RuTaN₂ (space group P6₃/mmc) was studied in PET-OMat-S (machine-learned potential), where its formation energy equals -0.36 eV/atom.
Within r2SCAN, ScMg₂PO₂ (space group I4/mmm) (pressure: 4 GPa) is found to have a change in volume of -3.061 %.
Within PET-MAD-S 1.6 (machine-learned potential), Re₂N₃F₃ (space group C2) is found to have a lowest optical phonon at the zone centre (negative if imaginary) of 151.1 cm⁻¹.
BaSrCoNiO5 (space group Pmmm) was studied in PBE, where its volume equals 13.1 Å³/atom.